First-principles data

| Crystal | Symmetry | Case | Functional | Work function [eV] |
|---|---|---|---|---|
| (110) Si4 Ta1 W1 surface | P4/mmm | slab thickness = 6.8 Å | r²SCAN+SOC | 4.2 |
| (110) Au1 Bi1 Pd2 surface | Fm-3m | slab thickness = 4.6 Å | SCAN+rVV10 | 4.7 |
| In1 Mg1 Pt2 | - | (100) film, ~8 Å thick ({110} of the parent tetragonal lattice), outermost In replaced by Al | vdW-DF2 | 4.2 |
| (110) Ag9 Cu1 surface | P4/mmm | slab thickness = 4.1 Å | DFT (LDA) | 4.9 |